Simulation summary

With B2GP-PLYP-D3(BJ)//ωB97X-D3(BJ), we obtain for gaseous Ge(NMe2)3 (name: tris(dimethylamido)germanium) (remark: not checked against measurements) a vertical ionization energy of 6.19 eV, an adiabatic ionization energy of 5.52 eV, a vertical electron affinity (VEA) of 0.79 eV, an electron affinity E(optimized neutral) − E(optimized anion) of 1.75 eV and a vertical electron detachment energy of the anion of 2.41 eV.

With CCSD(T)//ωB97X-D3(BJ), we obtain for gaseous RuCl3(OH) (name: trichloro(hydroxo)ruthenium) (remark: not checked against measurements) a vertical ionization energy of 9.46 eV, an adiabatic ionization energy of 9.43 eV, a vertical electron affinity (VEA) of 2.58 eV, an electron affinity E(optimized neutral) − E(optimized anion) of 3.96 eV and a vertical electron detachment energy of the anion of 4.45 eV.

Calculations on gaseous CF3C≡CH (name: 3,3,3-trifluoropropyne) with B2GP-PLYP-D3(BJ)//ωB97X-D3(BJ) yield a vertical ionization energy of 12.14 eV and an adiabatic ionization energy of 11.79 eV.

Calculations on gaseous LaHEt2 (name: diethylhydridolanthanum) with ωB97M-V//ωB97X-D3(BJ) (remark: not checked against measurements) yield a vertical ionization energy of 7.88 eV, an ionization energy (adiabatic, cation rearranged) of 6.92 eV, a vertical electron affinity (VEA) of 0.06 eV, an electron affinity E(optimized neutral) − E(optimized anion) of 0.31 eV and a vertical electron detachment energy of the anion of 0.51 eV.

Calculations on gaseous SiCl(NMe2)3 (name: chlorotris(dimethylamino)silane) with r²SCAN-D4//ωB97X-D3(BJ) (remark: not checked against measurements) yield a vertical ionization energy of 7.54 eV and an adiabatic ionization energy of 7.10 eV.

Calculations on gaseous ZnH(OtBu) (name: (tert-butoxo)hydridozinc) with r²SCAN-D4//ωB97X-D3(BJ) (remark: not checked against measurements) yield a vertical ionization energy of 9.08 eV and an adiabatic ionization energy of 8.70 eV.

Calculations on gaseous Ge(NH2)4 (name: tetraaminogermane) with PBE0-D3(BJ)//ωB97X-D3(BJ) (remark: not checked against measurements) yield a vertical ionization energy of 8.78 eV and an adiabatic ionization energy of 8.32 eV.

With B2GP-PLYP-D3(BJ)//ωB97X-D3(BJ), we obtain for gaseous SnMe3Cl (name: chlorotrimethyltin) (remark: not checked against measurements) a vertical ionization energy of 9.90 eV, an adiabatic ionization energy of 9.10 eV, an electron affinity E(optimized neutral) − E(optimized anion) of 0.12 eV and a vertical electron detachment energy of the anion of 1.86 eV.

Calculations on gaseous GeBrI2 (name: bromodiiodogermyl radical) with PBE0-D3(BJ)//ωB97X-D3(BJ) (remark: not checked against measurements) yield a vertical ionization energy of 8.47 eV, an adiabatic ionization energy of 7.78 eV and an electron affinity E(optimized neutral) − E(optimized anion) of 3.69 eV.

With B2GP-PLYP-D3(BJ)//ωB97X-D3(BJ), we obtain for gaseous BiPh (name: phenylbismuth) (remark: not checked against measurements) a vertical ionization energy of 7.16 eV, an adiabatic ionization energy of 7.15 eV, a vertical electron affinity (VEA) of 1.21 eV, an electron affinity E(optimized neutral) − E(optimized anion) of 1.29 eV and a vertical electron detachment energy of the anion of 1.25 eV.

With PBE0-D3(BJ)//ωB97X-D3(BJ), we obtain for gaseous Hf(NMe2)2 (name: bis(dimethylamido)hafnium) (remark: not checked against measurements) a vertical ionization energy of 5.80 eV and an adiabatic ionization energy of 5.61 eV.

Calculations on gaseous PtCl3 (name: platinum trichloride) with B2GP-PLYP-D3(BJ)//ωB97X-D3(BJ) (remark: not checked against measurements) yield a vertical ionization energy of 10.11 eV, an adiabatic ionization energy of 9.68 eV, a vertical electron affinity (VEA) of 3.98 eV, an electron affinity E(optimized neutral) − E(optimized anion) of 4.15 eV and a vertical electron detachment energy of the anion of 4.28 eV.

Calculations on gaseous Cu(vtms) (name: (vinyltrimethylsilane)copper) with ωB97M-V//ωB97X-D3(BJ) (remark: not checked against measurements) yield a vertical ionization energy of 5.81 eV, an ionization energy (adiabatic, cation rearranged) of 5.32 eV, a vertical electron affinity (VEA) of 0.28 eV, an EA (adiabatic, anion made up of loosely associated fragments) of 0.97 eV and a vertical electron detachment energy of the weakly bound anionic fragment complex of 1.31 eV.

With r²SCAN-D4//ωB97X-D3(BJ), we obtain for gaseous BCl2(PH3) (name: dichloro(phosphine)boron) (remark: not checked against measurements) a vertical ionization energy of 6.74 eV, an adiabatic ionization energy of 6.32 eV, a vertical electron affinity (VEA) of 0.11 eV, an electron affinity E(optimized neutral) − E(optimized anion) of 0.90 eV and a vertical electron detachment energy of the anion of 2.88 eV.

With PBE0-D3(BJ)//ωB97X-D3(BJ), we obtain for gaseous Ta(NEt2)3 (name: tris(diethylamido)tantalum) (remark: not checked against measurements) a vertical ionization energy of 4.68 eV and an adiabatic ionization energy of 4.48 eV.

Calculations on gaseous HfCpH3 (name: (cyclopentadienyl)trihydridohafnium) with CCSD(T)//ωB97X-D3(BJ) (remark: not checked against measurements) yield a vertical ionization energy of 9.81 eV, an ionization energy (adiabatic, cation rearranged) of 8.01 eV, a vertical electron affinity (VEA) of 0.12 eV, an electron affinity E(optimized neutral) − E(optimized anion) of 0.36 eV and a vertical electron detachment energy of the anion of 0.55 eV.

With B2GP-PLYP-D3(BJ)//ωB97X-D3(BJ), we obtain for gaseous CoFCl2 (name: dichlorofluorocobalt) (remark: not checked against measurements) a vertical ionization energy of 11.74 eV, an ionization energy (adiabatic, cation rearranged) of 10.79 eV, a vertical electron affinity (VEA) of 4.01 eV and an electron affinity E(optimized neutral) − E(optimized anion) of 4.44 eV.

Calculations on gaseous NClBr (name: bromochloronitrogen) with ωB97M-V//ωB97X-D3(BJ) (remark: not checked against measurements) yield a vertical ionization energy of 9.99 eV, an adiabatic ionization energy of 9.79 eV, a vertical electron affinity (VEA) of 1.73 eV and an EA (adiabatic, anion made up of loosely associated fragments) of 2.28 eV.

With B2GP-PLYP-D3(BJ)//ωB97X-D3(BJ), we obtain for gaseous Hf(OiPr)4 (name: tetraisopropoxohafnium) (remark: not checked against measurements) a vertical ionization energy of 9.19 eV and an adiabatic ionization energy of 8.73 eV.

Calculations on gaseous ZnHI (name: hydridoiodozinc) with PBE0-D3(BJ)//ωB97X-D3(BJ) (remark: not checked against measurements) yield a vertical ionization energy of 9.71 eV, an adiabatic ionization energy of 9.56 eV and an electron affinity E(optimized neutral) − E(optimized anion) of 0.55 eV.

With PBE0-D3(BJ)//ωB97X-D3(BJ), we obtain for gaseous Si(nPr) (name: propylsilicon) (remark: not checked against measurements) a vertical ionization energy of 7.03 eV, an adiabatic ionization energy of 6.65 eV, a vertical electron affinity (VEA) of 0.87 eV and a vertical electron detachment energy of the anion of 1.02 eV.

Calculations on gaseous Rh(C5Me5)(CO)2 (name: dicarbonyl(pentamethylcyclopentadienyl)rhodium) with r²SCAN-D4//ωB97X-D3(BJ) (remark: not checked against measurements) yield a vertical ionization energy of 6.70 eV, an adiabatic ionization energy of 6.59 eV, an electron affinity E(optimized neutral) − E(optimized anion) of 0.59 eV and a vertical electron detachment energy of the anion of 1.17 eV.

Calculations on gaseous W(OH) (name: hydroxotungsten) with B2GP-PLYP-D3(BJ)//ωB97X-D3(BJ) (remark: not checked against measurements; a ground state's spin is unsure) yield a vertical ionization energy of 7.40 eV, an adiabatic ionization energy of 7.35 eV, a vertical electron affinity (VEA) of 0.66 eV and an electron affinity E(optimized neutral) − E(optimized anion) of 0.79 eV.

Calculations on gaseous W(NtBu) (name: (tert-butylimido)tungsten) with r²SCAN-D4//ωB97X-D3(BJ) (remark: not checked against measurements) yield a vertical ionization energy of 6.24 eV, an adiabatic ionization energy of 6.22 eV, a vertical electron affinity (VEA) of 0.53 eV, an electron affinity E(optimized neutral) − E(optimized anion) of 0.72 eV and a vertical electron detachment energy of the anion of 0.95 eV.